When Mg2Rh3In (Cmmm) is calculated with PET-OMat-S (machine-learned potential) (remark: without LO-TO splitting), the highest zone-center phonon is 293 cm⁻¹.
We ran r2SCAN meta-GGA on FeRhCoSi (F$\bar{4}$3m) (+2% axial strain along [001] at fixed cross-section) and found that its density of states within about 0.2 eV of the Fermi level is 0.606 states/eV per atom, its mean Fermi velocity is 3.716 10⁵ m/s, its spin polarisation near the Fermi level is -48.10 %, its largest spin moment on one atom is 3.284 μB, its energy relative to the unstrained cell is 3.873 meV/atom and its uniaxial stress, positive in tension is 5.102 GPa.
When CsAlS2 (C2/c) is calculated with DFT (PBEsol), the transverse speed of sound in a polycrystal is 1.656 km/s and the elastic Debye temperature is 176.7 K.
When TiAgZnGa (Pmmm) is calculated with r2SCAN meta-GGA, the density of states within about 0.2 eV of the Fermi level is 0.556 states/eV per atom, the mean Fermi velocity is 4.381 10⁵ m/s, the Drude plasma energy (mean over directions) is 4.532 eV and the resistivity times mean free path, ρλ (mean over directions) is 12.46 10⁻¹⁶ Ω m².
We ran r2SCAN+SOC on NaIr$_2$ (Fd$\bar{3}$m) (at the lattice parameters of NaPt$_2$) and found that its density of states within about 0.2 eV of the Fermi level is 1.064 states/eV per atom.
We ran r2SCAN meta-GGA on MgZn$_4$Te$_4$S (I$\bar{4}$) and found that its lowest optical phonon at the zone centre (negative if imaginary) is 64.78 cm⁻¹.
When Ga$_7$AlN$_5$As$_3$ (P3m1) is calculated with HSE06 hybrid DFT, the formation energy is -0.24 eV per atom.
When lanthanum yttrium oxide (C2/m) is calculated with DFT (PBEsol), the highest zone-centre vibration of the computed cell is 555.5 cm⁻¹.
When CaCdZn$_2$Te$_4$ (R3m) is calculated with r2SCAN meta-GGA, the volume is 33.7 Å³ per atom.
We ran rev-vdW-DF2 on Si$_2$S$_3$ (R$\bar{3}$m) (at the lattice parameters of Ge$_2$S$_3$) and found that its lowest optical phonon at the zone centre (negative if imaginary) is 60.70 cm⁻¹.
We ran r2SCAN meta-GGA on Nb$_2$PtAu (Cmmm) and found that its electron-phonon coupling constant λ is 0.396 and its electrons' mean free path at 300 K is 8.284 nm.
We ran r2SCAN meta-GGA on Ba$_3$Rh$_6$ZnCd$_2$ (C2/m) and found that its density of states within about 0.4 eV of the Fermi level is 0.681 states/eV per atom, its highest zone-centre vibration of the computed cell is 221.5 cm⁻¹ and its energy of mixing from BaRh2Zn and BaRh2Cd in the R-3m structure is 5.797 meV/atom.
When Ba$_2$MgF$_6$ (P$\bar{3}$m1) is calculated with r2SCAN meta-GGA, the formation energy is -4.07 eV per atom.
When α-Sr$_2$VO$_4$ (I4/mmm) (under biaxial strain of +1.6% in the (100) plane) is calculated with r2SCAN+D3(BJ)-ATM, the density of states within about 0.2 eV of the Fermi level is 0.273 states/eV per atom, the spin polarisation near the Fermi level is 97.86 %, the largest spin moment on one atom is 0.855 μB, the energy relative to the unstrained cell is 5.778 meV/atom and the mean in-plane stress, positive in tension is 4.336 GPa.
We ran r2SCAN meta-GGA on K$_2$SrI$_4$ (C2/m) and found that its lowest optical phonon at the zone centre (negative if imaginary) is 29.20 cm⁻¹, its mean electronic relative permittivity is 2.877 and its long-wavelength refractive index (mean over directions) is 1.696.
When Pt2AsTe (P-6m2) is calculated with MACE-MPA-0 (machine-learned potential), the formation energy is -0.23 eV per atom.